r2SCAN+SOC run on CsPtF6 (R-3m) (remark: doubtful: it includes the strain energy of another functional's geometry) finished: heat of formation = -1.99 eV atom⁻¹